DFT results

InGaZnO4 in the amorphous phase, O atom (of a hydroxyl; neighbours In at 2.13 Å (which has 5 O), In at 2.19 Å (6 O); H at 0.979 Å; 0.98 Å from the defect) at interstitial H (charge +1; as a hydroxyl; nearest metals Zn at 2.3 Å, In at 2.5 Å, In at 2.6 Å, Ga at 2.8 Å and Zn at 3.0 Å)
functional: HSE06 ΔSCF on r2SCAN geometries
remark: a learned potential made the glass; without the cell's charged background, about 0.2 eV higher per unit of positive charge
core-level O 1s binding-energy shift (relative to its element's mean in the defect-free film): 0.97 eV